First-principles data

| compound | space group | system | method | remark | result |
|---|---|---|---|---|---|
| zirconium nitride ZrN | Fm3̄m, #225 | under uniaxial tension along [210], all other stress components relaxed | RPBE | - | true tensile stress (at 1% tensile strain) 3.50 GPa; true tensile stress (at 2.5% tensile strain) 8.40 GPa; true tensile stress (at 5% tensile strain) 15.5 GPa; true tensile stress (at 7.5% tensile strain) 20.9 GPa; true tensile stress (at 10% tensile strain) 24.7 GPa; true tensile stress (at 12.5% tensile strain) 27.1 GPa |
| Ni | Fm3̄m, #225 | under uniaxial tension along [211], all other stress components relaxed | r²SCAN | - | true tensile stress (at 1% tensile strain) 2.90 GPa; true tensile stress (at 2.5% tensile strain) 6.85 GPa; true tensile stress (at 5% tensile strain) 12.6 GPa; true tensile stress (at 7.5% tensile strain) 17.3 GPa |
| tantalum carbide TaC | Fm3̄m, #225 | under uniaxial tension along [111], all other stress components relaxed | GGA-PBEsol | past the first instability in r2SCAN | true tensile stress (at 12.5% tensile strain) 51.3 GPa; true tensile stress (at 15% tensile strain) 59.3 GPa; true tensile stress (at 17.5% tensile strain) 66.2 GPa; true tensile stress (at 20% tensile strain) 72.3 GPa; true tensile stress (at 22.5% tensile strain) 77.5 GPa; true tensile stress (at 25% tensile strain) 81.4 GPa |
| Mo | Im3̄m, #229 | ordered alloy with nickel at a site fraction x = 1/16 on the molybdenum sublattice, neutral Mo₁₅Ni supercell, space group Pm-3m, uniaxial tension along [100], transverse stresses relaxed | r²SCAN | - | true tensile stress (at 12.5% tensile strain) 25.4 GPa; true tensile stress (at 13.8% tensile strain) 24.7 GPa; true tensile stress (at 15% tensile strain) 23.8 GPa |